Calculated properties

| Formula | Symmetry | Case | Theory | Remark | Result |
|---|---|---|---|---|---|
| titanium disilicide | Cmcm, #63 | Br trapped at a vacancy of Si, most favorable of the nonequivalent Si sites, Br surrounded by 4 Ti and 8 Si, counting the cost of creating the vacancy, Br supplied by HBr with H2 evolution, Si chemical potential from its elemental phase | RPBE on rescaled r2SCAN geometries | not checked against measurements | solution energy (without zero-point energy) 3.72 eV; solution energy (with zero-point energy from r2SCAN) 3.72 eV |
| hydroxyl-covered hexagonal La2O3(0001) bearing 10.0 OH groups per square nanometer | - | C atom (in C2H5Al; bonded to 3 H and C) of the adsorbed product of the step O-H* + O-AlEt2* → (O)2AlEt* + C2H6 (earlier: AlEt3 monomer binds at O-H and loses Et as C2H6), adsorption density 0.83 nm⁻² | HSE06 ΔSCF on r2SCAN+rVV10 geometries | its lab check passed, but had no case like this; one of several forms of this termination; the surface is metastable, as it has a lower form; the product may have lower forms; a little less sure, as it converged slowly | core-level C 1s binding energy (from the vacuum level of the adsorbate-free surface, calibrated to one measured line) 288.65 eV |
| niobium disilicide | P6_222, #180 | P interstitial defect, most favorable position, P surrounded by 4 Si and 4 Nb atoms, supplied by PH3 decomposition with H2 evolution | PBEsol on rescaled r2SCAN geometries | not checked against measurements | solution energy (without zero-point energy) 2.89 eV; solution energy (with zero-point energy from r2SCAN) 2.72 eV |
| an O vacancy with added H near the interface of amorphous SiO2 on amorphous InGaZnO4 (model 2) | - | 3.2 Å into the amorphous InGaZnO4 from interface 1 | HISS | one site in one model; the defect moves or rebonds away from this site; an unsure charge correction; a lower structure may be missing; the passivant doesn't stay bonded at the defect; includes a wider rearrangement of the stack; not checked against measurements | passivation reaction energy (negative if exothermic) exchanging atoms with H2 molecules (Fermi level at mid-gap of amorphous InGaZnO4) -1.68 eV |
| YAG (YAG) | Ia-3d, #230 | Au on the Y site | hybrid DFT (HSE06) | - | emission width at 300 K (hole capture at charge -2) 0.69 eV |
| β-Si3N4(0001) with 6.0 NH2 and 6.0 NH per nm² | - | etch step (*N)2(*NH)Si(SH) + HF(g) → (*N)2(*NH)SiF + H2S(g) (HF replacing SH), 1.50 nm² cell | HSE06-D3(BJ)//r2SCAN+rVV10 with a CCSD(T) cluster correction | not checked against measurements | adsorption energy before reaction (negative if bound) -0.67 eV |
| zinc-blende GaAs | F-43m | As on Ga's site next to Be on Ga's site, charge 0, spin 1/2, about Cs symmetry, nucleus: Ga with 4 As at 2.45 to 2.46 Å, 6.13 Å from the atom with the most spin | DD-PBE0 on HSE06 geometries | - | net spin on the atom (in its Voronoi cell) 0.008 electrons |
| the reaction HCOOH* → COOH* + H* on Mo(321) precovered with 3.0 (CH3)3CN per nm² | - | 1.67 nm² cell | RPBE//rev-vdW-DF2 | not checked against measurements; the layer rearranges into a lower form than its reference; the layer has a lower arrangement that the search missed; the search may have missed a lower arrangement of the layer | reaction energy (each species adsorbed separately) -0.85 eV |
| Pd2Al3 | P-3m1, #164 | free-standing 1.9 nm thick (10-10) film, 16 atomic layers, Al-terminated on both sides, T = 300 K, transport along [1-210], projected onto atomic spheres | DFT (r2SCAN) | - | share of the ballistic conductance (layer 1 from the top, Al) 1.7 %; share of the ballistic conductance (layer 2 from the top, Al/Pd) 7.7 %; share of the ballistic conductance (layer 3 from the top, Al/Pd) 8.8 %; share of the ballistic conductance (layer 4 from the top, Al) 1.2 %; share of the ballistic conductance (layer 5 from the top, Al/Pd) 10.0 %; share of the ballistic conductance (layer 6 from the top, Al/Pd) 10.1 % |
| hydroxyl-covered monoclinic HfO2(-111) with OH densities of 2.3 nm⁻² (terminal) and 2.3 nm⁻² (bridging) | - | N atom (in C16H41HfN4; bonded to H, 2 C and Hf) of reacted Hf(NEt2)4 (turned into C16H41HfN4 (with H from the slab, on O)), adsorption density 0.57 nm⁻² | r2SCAN ΔSCF on r2SCAN+rVV10 geometries | not checked against measurements; other products may be lower | core-level N 1s binding-energy shift (relative to N bonded to 2 C and Hf in gaseous Hf(NEt2)4) 1.79 eV; initial-state part of the N 1s shift (relative to N bonded to 2 C and Hf in gaseous Hf(NEt2)4) 2.18 eV; final-state (screening) part of the N 1s shift (relative to N bonded to 2 C and Hf in gaseous Hf(NEt2)4) -0.39 eV |
| amorphous In-Zn oxide (In:Zn = 2:1) | - | Zn atom (bonded to 4 O at 1.94 to 2.18 Å), defect-free, quenched sample 6 | LAK on r2SCAN geometries | such values missed their lab check; a learned potential made the glass | quadrupole coupling C_Q of ⁶⁷Zn 28.2 MHz |
| beta-Ga2O3 | C2/m | N on O's site next to Zn on Ga's site, charge +2, spin 1, on the Ga site with 4 O at a mean 1.84 Å and the O site with 3 Ga at a mean 1.91 Å, about C1 symmetry, nucleus: O with 3 Ga at 1.85 to 1.94 Å, 2.68 Å from the atom with the most spin | hybrid DFT (HSE06) | the ground state is unsure | net p spin on the atom (in its PAW sphere) 0.024 electrons |
| oxidative attack of aqueous H2O2, together with NH3, on the Si–Ge bond of the SiGe model cluster SiH(OH)2-GeH3 | - | 3 extra waters included explicitly, relative to the preassociated etchant at 1 M, multistep oxidation path | r2SCAN-D4/SMD//B3LYP-D4 | this method missed its lab check; ωB97M-V's barriers for Ge and SiGe are far above those from measured etch rates | Gibbs energy barrier at 25 °C (largest rise from the reactants or any minimum reached first) 33.4 kJ/mol; log10 of the Eyring rate per bond in s⁻¹ (25 °C, 1 mol/L of preassociated etchant) 6.9 |
| rhombohedral LaAlO3 | R-3c | interstitial H, net spin 1 μB at charge 0 and 0 μB at charge -1 | hybrid DFT (HSE06) | one charge is never the lowest (negative U); such energies were too low in their lab check | vertical emission energy if radiative (electron capture at charge 0) 0.17 eV; vertical photoionization energy (electron release from charge -1) 3.59 eV; vertical emission energy if radiative (hole capture at charge -1) 1.88 eV; vertical photoionization energy (hole release from charge 0) 5.29 eV |
| magnesium oxide | - | Li on the Mg site adjacent to a vacant O site, charge 0, spin 1/2, about C4v symmetry, nucleus: O with 6 Mg at 2.09 to 2.13 Å, 3.67 Å from the atom with the most spin, mean of 4 alike | hybrid DFT (HSE06) | - | isotropic ¹⁷O hyperfine coupling a -15.3 MHz; axial ¹⁷O hyperfine coupling b (A∥ = a + 2b) -2.83 MHz; quadrupole coupling eQVzz/h of ¹⁷O -0.56 MHz; field-gradient asymmetry η 0.79; net spin on the atom (in its Voronoi cell) 0.018 electrons; net s spin on the atom (in its PAW sphere) 0.002 electrons |
| single oxygen vacancy near the interface between (100)-oriented orthorhombic HfO2 and the amorphous SiO2 beneath it | - | 4.6 Å from interface 2 in a-SiO2, coordinated by 2 Si | hybrid DFT (HSE06) | one site in one model; not converged with the cell's size; this method missed its lab check | effective correlation energy U (charge +1) -2.91 eV |
| CH3NH2* on Al/Cu-terminated η2-CuAl(001), Miller indices in the b < c < a setting | - | - | RPBE//rev-vdW-DF2 | the same calculation in rev-vdW-DF2 missed its lab check on binding energies | harmonic free energy of adsorption at 10 Pa (200 °C) 0.46 eV; harmonic free energy of adsorption at 10 Pa (300 °C) 0.70 eV; harmonic free energy of adsorption at 10 Pa (400 °C) 0.94 eV |
| gas-phase dissociative electron attachment e⁻ + BCpMe2 → BMe2⁻ + Cp | - | - | B2GP-PLYP-D3(BJ)//ωB97X-D3(BJ) | not checked against measurements | thermochemical threshold energy at 0 K 3.69 eV |
| dissociation of adsorbed SiI3 into SiI2* and I* on Ni-terminated δ-Ni2Si(100) (lattice parameters b < a < c) bearing 13.4 Si atoms per nm² | - | lateral cell area: 1.05 nm² | RPBE//rev-vdW-DF2 | the surface itself rearranges; the clean surface's value is doubtful | energy of the transition state less that on the clean surface, both relative to the gas 1.74 eV |
| clean TiN(100) slab | - | surface Ti atom (bonded to 5 N, and to N of the adsorbate; level with the adsorbate-free surface's top heavy atom; one of 3 alike) beside the adsorbed product of the step W(NtBu)2(NMe2)2 → W(NtBu)2(NMe2)* + NMe2*, adsorption density 0.86 nm⁻² | r2SCAN ΔSCF on r2SCAN+rVV10 geometries | its lab check passed, but had no case like this; the product may have lower forms | core-level Ti 2p3/2 binding-energy shift (relative to the substrate's own line) 0.24 eV; initial-state part of the Ti 2p3/2 shift (relative to the substrate's own line) 0.28 eV; final-state (screening) part of the Ti 2p3/2 shift (relative to the substrate's own line) -0.04 eV |
| RuCp2 adsorbed on AlN(10-10), with one NH2 on each top Al and one H on each top N | - | molecular adsorption, coverage 1.08 nm⁻² | HSE06-D3//r2SCAN+rVV10 | not checked against measurements | adsorption energy (negative if bound) -0.64 eV |
| ditungsten carbide | P-31m, #162 | Ca on the W site, chemical potentials bounded by the elemental phases or spontaneous vacancy formation, competing compounds not considered | RPBE on r2SCAN geometries | not checked against measurements | solution energy (W-rich, Ca from bulk Ca) 1.26 eV; solution energy (C-rich, Ca from bulk Ca) 1.21 eV |
| zeta-niobium pentoxide | - | vanadium on the Nb site | DFT (r2SCAN) | - | Bader charge of the V atom (defect charge 0) 2.36 e; Bader charge of the V atom (defect charge -1) 2.20 e; Bader charge of the V atom (defect charge -2) 2.04 e; Bader charge of the V atom (defect charge -3) 1.90 e |
| titanium solute at the Σ9 (221)[1-10] coincidence-site-lattice symmetric tilt boundary in bcc tungsten | - | W substitutional site, 0.3 Å off the boundary plane, 1 solute/0.90 nm² | DFT (r2SCAN) | this method missed its lab check | segregation energy from a substitutional site in bulk W (negative if bound) 0.02 eV |